P42/mnm MgF2(110) on F-43m TmNiSb(110), fit 2
functional: r2SCAN+rVV10
work of separation: 1.26 J/m²
shortest distance across: 2.15 Å
interface dipole: 0.266 eV

TbNiSb (100)/barium stannate (100) junction
functional: r2SCAN+rVV10
work of separation: 1.91 J/m²
shortest distance across: 1.89 Å
interface dipole: 0.498 eV

magnesium ditelluride (110)/gallium arsenide (110) junction
functional: r2SCAN+rVV10
work of separation: 0.718 J/m²
shortest distance across: 2.68 Å
interface dipole: -0.122 eV

BaCu2S2 (100)/magnesium sulfide (100) junction
functional: r2SCAN+rVV10
work of separation: 0.892 J/m²
shortest distance across: 2.24 Å
interface dipole: 1.16 eV

ErMg (100)/cubic strontium zirconate (100) junction
functional: r2SCAN+rVV10
remark: this method failed a lab check: work of separation
work of separation: 1.80 J/m²

tungsten carbide (11-20)/arsenic pentoxide (110) junction, fit 4
functional: r2SCAN+rVV10
remark: this method failed a lab check: work of separation
work of separation: 3.21 J/m²

vanadium monoboride (010)/TiAlN2 (001) [rock salt (100)] junction, fit 3
functional: r2SCAN+rVV10
work of separation: 3.00 J/m²
shortest distance across: 2.26 Å
contact potential: 2.58 eV

ScPt (110)/vanadium pentoxide (001) junction
functional: r2SCAN+rVV10
remark: this method failed a lab check: work of separation
work of separation: 2.58 J/m²

SrPd5 (10-10)/copper monotelluride (001) junction
functional: r2SCAN+rVV10
work of separation: 1.48 J/m²
shortest distance across: 2.54 Å
contact potential: 0.582 eV

lanthanum copper oxysulfide (001)/BST50 (110) [perovskite (100)] junction
functional: r2SCAN+rVV10
work of separation: 1.67 J/m²
shortest distance across: 1.92 Å
interface dipole: -0.357 eV

lead iodide (0001) [4H polytype]/RbSmO2 (10-14) junction
functional: r2SCAN+rVV10
work of separation: 0.256 J/m²
shortest distance across: 3.31 Å
interface dipole: 0.561 eV

iron trigallide (001)/silicon (100) junction
functional: r2SCAN+rVV10
work of separation: 2.49 J/m²
shortest distance across: 2.18 Å
interface dipole: -0.629 eV

P63/mmc Ti(0001) on P4/mmm BaNb7O9(001), fit 2
functional: r2SCAN+rVV10
work of separation: 2.65 J/m²
shortest distance across: 2.03 Å
contact potential: 1.67 eV

chromium (100)/copper disulfide (100) junction
functional: r2SCAN+rVV10
work of separation: 3.10 J/m²
shortest distance across: 2.29 Å
contact potential: -1.50 eV

nickel (111) coating on rutile-structured zinc fluoride (110)
functional: r2SCAN+rVV10
remark: this method failed a lab check: a work of adhesion's change between two substrates
work of separation: 0.830 J/m²
work of adhesion (at most twice the metal's surface energy): 0.828 J/m²
contact angle: 132 degrees

lanthanum oxyfluoride (100)/monoclinic gallium oxide (100) junction
functional: r2SCAN+rVV10
work of separation: 1.03 J/m²
shortest distance across: 1.91 Å
interface dipole: -1.77 eV